LaC$_{2}$ (lanthanum carbide) (I4/mcm, No. 140) by r2SCAN meta-GGA → formation energy 0.11 eV atom⁻¹ [expt.: LaC2 (I4/mmm): formation enthalpy -17 kcal/mol (298 K)]
RbSnP (rubidium tin phosphide) (P6$_{3}$mc, No. 186) by r2SCAN meta-GGA → bulk elastic modulus 31 GPa
Mn-Co compound MnCo (Cmmm, No. 65) by r2SCAN meta-GGA → formation energy -0.14 eV atom⁻¹
Br$_{7}$Cl$_{24}$I$_{12}$NaSb$_{4}$ (P1, No. 1) by rev-vdW-DF2 → net magnetic moment μ 0.00 μ_B/atom